Q: What does HISS give for an O vacancy near the interface of amorphous Al2O3 on amorphous InGa3Zn2O8 (1.9 Å into the amorphous Al2O3 from interface 1, at a site bonded to 2 Al + 1 Ga) (remark: one site in one model; a metastable level in HSE06; the same calculation in HSE06 missed its lab check)?
A: The Fermi level above the amorphous InGa3Zn2O8 VBM at which charge states +1 and 0 have equal formation energy is 3.65 eV.

Q: What does HSE06 give for Al on Ga's site with added H near the interface of amorphous HfO2 on amorphous InGa3Zn2O8 (1.1 Å into the amorphous InGa3Zn2O8 from interface 1) (remark: one site in one model; one charge is only metastable; this method missed its lab check)?
A: The Fermi level above the amorphous InGa3Zn2O8 VBM at which charge states +1 and -1 have equal formation energy is 4.11 eV.